First-principles data

gaseous CoF(CO)3⁺ (quartet, cation of: tricarbonylfluorocobalt) was studied in ωB97M-V//ωB97X-D3(BJ) (remark: a ground state's spin is unsure), where its electronic energy difference E(doublet) − E(quartet) equals 0.28 eV. Within r2SCAN-D4//ωB97X-D3(BJ), gaseous Os(OH)2⁻ (quartet, anion of: dihydroxoosmium) (remark: the doublet is spin-contaminated, so the true gap may differ much) is found to have an electronic energy difference E(doublet) − E(quartet) of 0.35 eV. gaseous Ta(OEt)⁺ (quartet, cation of: ethoxotantalum) was studied in PBE0-D3(BJ)//ωB97X-D3(BJ) (remark: the doublet is spin-contaminated, so the true gap may differ much; a ground state's spin is unsure), where its electronic energy difference E(doublet) − E(quartet) equals 0.27 eV. Within ωB97M-V//ωB97X-D3(BJ), gaseous Nb(NtBu)Cl⁻ (quartet, anion of: (tert-butylimido)chloroniobium) (remark: the doublet is spin-contaminated, so the true gap may differ much; a ground state's spin is unsure) is found to have an electronic energy difference E(doublet) − E(quartet) of 0.14 eV. Within ωB97M-V//ωB97X-D3(BJ), gaseous Ta(NEtMe)⁺ (quartet, rearranged, cation of: (ethylmethylamido)tantalum) (remark: the doublet is spin-contaminated, so the true gap may differ much; a ground state's spin is unsure) is found to have an electronic energy difference E(doublet) − E(quartet) of 0.04 eV. Within B2GP-PLYP-D3(BJ)//ωB97X-D3(BJ), gaseous Ru(CO)⁺ (quartet, cation of: carbonylruthenium) (remark: the doublet is spin-contaminated, so the true gap may differ much) is found to have an electronic energy difference E(doublet) − E(quartet) of 0.53 eV. Within r2SCAN-D4//ωB97X-D3(BJ), gaseous Ru(allyl)Br⁺ (quartet, cation of: (allyl)bromoruthenium) (remark: a ground state's spin is unsure) is found to have an electronic energy difference E(doublet) − E(quartet) of 0.18 eV. gaseous RhI⁺ (quartet, cation of: rhodium monoiodide) was studied in PBE0-D3(BJ)//ωB97X-D3(BJ) (remark: the doublet is spin-contaminated, so the true gap may differ much; a ground state's spin is unsure), where its electronic energy difference E(doublet) − E(quartet) equals 0.23 eV. Within r2SCAN-D4//ωB97X-D3(BJ), gaseous Ru(NMe2) (name: (dimethylamido)ruthenium) (remark: the doublet is spin-contaminated, so the true gap may differ much) is found to have an electronic energy difference E(doublet) − E(quartet) of 0.37 eV. gaseous Mn(CO)3 (name: tricarbonylmanganese) was studied in PBE0-D3(BJ)//ωB97X-D3(BJ) (remark: the doublet is spin-contaminated, so the true gap may differ much), where its electronic energy difference E(doublet) − E(quartet) equals 0.49 eV. Within ωB97M-V//ωB97X-D3(BJ), gaseous ZrI (name: zirconium monoiodide) (remark: the doublet is spin-contaminated, so the true gap may differ much; a ground state's spin is unsure) is found to have an electronic energy difference E(doublet) − E(quartet) of 0.12 eV. gaseous RhOI⁺ (quartet, cation of: iodooxorhodium) was studied in B2GP-PLYP-D3(BJ)//ωB97X-D3(BJ) (remark: the doublet is spin-contaminated, so the true gap may differ much; a ground state's spin is unsure), where its electronic energy difference E(doublet) − E(quartet) equals -0.01 eV. gaseous PtF6⁺ (quartet, cation of: platinum hexafluoride) was studied in ωB97M-V//ωB97X-D3(BJ) (remark: the doublet is spin-contaminated, so the true gap may differ much), where its electronic energy difference E(doublet) − E(quartet) equals 0.36 eV. Within r2SCAN-D4//ωB97X-D3(BJ), gaseous ZrCl (name: zirconium monochloride) (remark: a ground state's spin is unsure) is found to have an electronic energy difference E(doublet) − E(quartet) of 0.22 eV. Within ωB97M-V//ωB97X-D3(BJ), gaseous WCl4⁻ (quartet, anion of: tungsten tetrachloride) (remark: the doublet is spin-contaminated, so the true gap may differ much) is found to have an electronic energy difference E(doublet) − E(quartet) of 0.26 eV. Within ωB97M-V//ωB97X-D3(BJ), gaseous WFCl⁻ (quartet, anion of: chlorofluorotungsten) (remark: the doublet is spin-contaminated, so the true gap may differ much; a ground state's spin is unsure) is found to have an electronic energy difference E(doublet) − E(quartet) of 0.52 eV.